LDA run on Sc3Al2InN6 (Cm) (remark: doubtful) finished: m_e* = 0.27 m0
GGA-PBEsol run on HfSiC2 (P3m1, No. 156) finished: m_e* = 0.34 m0
PBEsol+D3(BJ) run on Ag4BrClI2 (I4mm, No. 107) finished: m_e* = 0.19 m0
GGA-PBE run on KNa2Nb3O9 (P3m1) finished: m_e* = 0.83 m0
PBE+D3 run on CaCdCl4 (C2/m, No. 12) finished: m_e* = 0.48 m0
revPBE+D3(BJ) run on In3Ga3Se4Te2 (Cm, No. 8) finished: m_e* = 0.09 m0
PBE+D3(BJ) run on Hf2ZrTiN4Br4 (Fmm2, No. 42) (remark: doubtful) finished: m_e* = 0.50 m0
LAK run on Pb3ZrTiSnO9 (Pm) (remark: doubtful) finished: m_e* = 4.18 m0
r²SCAN run on Na3S2O (P3, No. 143) finished: m_e* = 0.34 m0
PBE+D3(BJ) run on MoCrO5S (Pm, No. 6) (remark: doubtful) finished: m_e* = 3.85 m0
GGA-PBE run on α-germanium selenide (Pnma, No. 62) finished: m_e* = 0.21 m0
LDA run on GeBiSbTe4 (R3m, No. 160) finished: m_e* = 0.11 m0
GGA-PBEsol run on Hf2GeSi3N8 (Cm, No. 8) finished: m_e* = 0.36 m0
r²SCAN+D3(BJ) run on In4Te2SeS (Cm) finished: m_e* = 0.12 m0
LDA run on GaAl4Sb5 (R3m, No. 160) finished: m_e* = 0.06 m0
GGA-PBEsol run on GaLuO3 (R3c) finished: m_e* = 0.37 m0
LDA run on Y2Bi2Se3Te3 (Cm), sheet, 1 layer finished: m_e* = 0.16 m0
PBE+D3(BJ) run on 24H-cadmium iodide (P3m1, No. 156) finished: m_e* = 0.74 m0
SCAN run on TaV2NbO10 (Amm2, No. 38) (remark: doubtful) finished: m_e* = 1.25 m0
GGA-PBE run on Be2AlGa3O8 (Pm, No. 6) finished: m_e* = 0.38 m0
LDA run on Ge2Bi3SbTe8 (Pm) finished: m_e* = 0.12 m0
mBJ run on Cd10SeSTe8 (Pm) finished: m_e* = 0.17 m0
GGA-PBE run on Al5AsP2Sb2 (P1, No. 1) (remark: doubtful) finished: m_e* = 0.33 m0
GGA-PBE run on HfZrSiGeO8 (I-4, No. 82) finished: m_e* = 1.63 m0
GGA-PBEsol run on Cd2ZnSeTe2 (Imm2, No. 44) finished: m_e* = 0.06 m0
PBE+D3(BJ) run on Sn3MgO4 (Amm2, No. 38), ultrathin sheet, 2 layers (remark: doubtful) finished: m_e* = 0.70 m0
PW91 run on LaYZr2O7 (Imma, No. 74) finished: m_e* = 0.80 m0
RPBE+D3 run on InGaAl10As12 (Amm2, No. 38) (remark: doubtful) finished: m_e* = 0.33 m0
SCAN run on scandium tantalate (ScTaO4) (I41md, No. 109) finished: m_e* = 0.94 m0
LDA run on TiSiO4 (Pmc21) (remark: doubtful) finished: m_e* = 2.28 m0
revTPSS run on Pb4S2SeTe (C2/m, No. 12) (remark: doubtful) finished: m_e* = 0.14 m0
rev-vdW-DF2 run on Hf2SSe3 (Pm, No. 6), ultrathin sheet, 1 layer finished: m_e* = 0.33 m0